We ran r2SCAN with HSE06 band edges on substitutional H on the Se site (H_{Se}) in cubic MgZn7Se8 (No. 216) (ordered alloy, 16e site, first shell of 3 Zn and 1 Mg atoms, mean neighbour distance 2.47 Å) (remark: such peaks were too low in GaN; this method missed its lab check on levels) and found that its vertical emission energy for radiative hole capture by the -1 state is 0.68 eV.

When bismuth incorporated on the aluminum sublattice in Al3InP4 (#215) (an ordered alloy) is calculated with r2SCAN with HSE06 band edges (remark: such peaks were too low in GaN), the emission peak energy for radiative electron capture in charge state +1 is 1.06 eV.

We ran r2SCAN with HSE06 band edges on Pt on Al's site in InAl7N8 (Cm) (an ordered alloy, on the 2a site with 4 N neighbours at a mean 1.91 Å) (remark: such peaks were too low in GaN) and found that its vertical emission energy for radiative hole capture by the -1 state is 2.11 eV.

We ran r2SCAN+rVV10 with HSE06 band edges on substitutional Ta on the Mg site (Ta_{Mg}) in cubic Mg3CdTe4 (No. 215) (chemically ordered alloy) (remark: such peaks were too low in GaN) and found that its emission peak energy for radiative electron capture in charge state +2 is 1.79 eV.

We ran r2SCAN with HSE06 band edges + a polaron self-interaction correction on substitutional K on the Al site (K_{Al}) in cubic InAl3As4 (No. 215) (chemically ordered alloy) (remark: such peaks were too low in GaN) and found that its emission peak energy for radiative electron capture in charge state -1 is 0.72 eV.

When substitutional Mo on the Si site (Mo_{Si}) in orthorhombic Si2CN4 (No. 41) is calculated with r2SCAN with HSE06 band edges (remark: such peaks were too low in GaN), the emission peak energy for radiative electron capture in charge state +1 is 2.87 eV.

We ran r2SCAN with HSE06 band edges on substitutional P on the O site (P_{O}) in MgAl2O4 spinel (No. 227) (remark: such peaks were too low in GaN; this method missed its lab check on levels) and found that its vertical emission energy for radiative hole capture by the -1 state is 2.98 eV.